SevenNet-l3i5 (machine-learned potential) predicts that N-site C (next to 6 Hf) in ordered Hf$_{0.6}$Zr$_{0.4}$N in C2/m, no. 12 (on 1 of 15 sublattice sites) has a substitution energy E$_{sub}$ of 1.26 eV.
GGA-PBEsol gives the (11$\bar{2}$0) Fe1 Li1 N1 surface in P6$_{3}$mc, no. 186 (slab thickness = 7.3 Å) (remark: doubtful) an E$_{vac}$ − E$_{F}$ of 3.46 eV.
r²SCAN gives TaWMoP3 in P3m1 an average DOS within approximately ±0.4 eV of the Fermi level of 0.398 states/eV per atom.
GGA-PBE gives Cd1 Ge1 V6 in Pm$\bar{3}$, no. 200 a cell volume per atom of 14.4 Å3/atom.
GGA-PBE gives the (11-20) surface of Cd3Se2Te in P3m1 (6.7 Å film) a specific surface energy of 0.25 J/m^2.
LDA gives Si-I a bulk modulus B of 97 GPa. As measured, it has a bulk modulus of 99 GPa (experimental reference value).
GGA-PBE gives ordered In$_{0.5}$Ga$_{0.25}$Al$_{0.25}$N in P3m1, no. 156 an a of 3.367 Å, a c-axis lattice parameter of 11.06 Å, a mass per unit volume of 5.845 g/cc, a mean nearest-neighbour distance of 1.992 Å and a shortest interatomic distance of 1.876 Å.
HSE06@PBE gives a (0001) surface slab of Ga2 O3 (thickness ≈ 9 Å) an E$_{vac}$ − E$_{VBM}$ of 8.24 eV.